Formula & Space group & Method & Remark & ΔH$_{mix}$ relative to YSc$_{2}$InN$_{4}$ (C2/m) and YSc$_{2}$AlN$_{4}$ (C2/m) [meV atom⁻¹] \\
\hline
Y$_{2}$Sc$_{4}$AlInN$_{8}$ & P$\bar{1}$, No. 2 & LAK & doubtful: it includes the strain energy of another functional's geometry & 10.80 \\